Calculated properties

transition-state theory on r2SCAN+rVV10 predicts that the reaction O-H* + RuO4 → O-RuO3(OH)* at a full inhibitor layer of CF3COOH (bound by CF3COOH + OH* → C2O2F3* + H2O; 3.4 per nm²) on amorphous SiO2 surface with an OH density of 4.1 nm⁻² (at a gas pressure of 10 Pa, in a 1.45 nm² simulation cell) (remark: not checked against measurements; one patch of a glass that a learned potential made; the product can fall back, so it assumes a further step that takes 1 s; the slab has a lower form; with estimated vibrations) has a log10 of the site-normalized net reaction rate in s⁻¹ at 150 °C, with competing channels neglected of -27.9, a log10 of the site-normalized net reaction rate in s⁻¹ at 250 °C, with competing channels neglected of -24.9 and a log10 of the site-normalized net reaction rate in s⁻¹ at 350 °C, with competing channels neglected of -22.8.